Ta(110) (clean surface), surface Ta atom (bonded to H and 10 Ta, and to C and O of the adsorbate; 0.1 Å above the adsorbate-free surface's top heavy atom) beside reacted AlMe2(OiPr) (split into C5H12AlO (on Ta) and H (on Ta)), 0.81 nm⁻² coverage by RPBE ΔSCF on r²SCAN+rVV10 geometries (remark: its lab check passed, but had no case like this; other products may be lower) → binding energy of the Ta 4f7/2 photoemission line (zero at the Fermi level, calibrated using one measured line) 22.30 eV, tantalum 4f7/2 core-electron binding energy shift (ΔCEBE) from the same level in the substrate 0.73 eV